Calculations on Li4CuO3 (space group Cc) with DFT-HSE06 yield a max abs(m) in Cu atomic spheres of 0.65 μB and a max abs(m) in O atomic spheres of 0.13 μB.

With r²SCAN+rVV10, we obtain for FrKSnS3 (space group C2/m) a potassium 3p occupation number per atom of 6.0, an occupied K 3p band centre relative to the VBM of -12.70 eV, a tin 5s occupation number per atom of 1.2, an occupied Sn 5s band centre relative to the VBM of -7.79 eV, a tin 5p occupation number per atom of 2.0 and a sulfur 3p occupation number per atom of 4.9.

With DFT-HSE06, we obtain for FrCr(CO3)2 (space group R-3) a calculated Eg (direct) of 4.73 eV and a calculated fundamental gap including spin–orbit effects of 4.65 eV.

With r²SCAN+U, we obtain for Rb2SrNpO4 (space group P2/m) a magnitude of the Np spin magnetic moment with spin-orbit coupling of 2.45 μB and a total spin mag. moment incl. SO coupling of 2.87 μB per formula unit.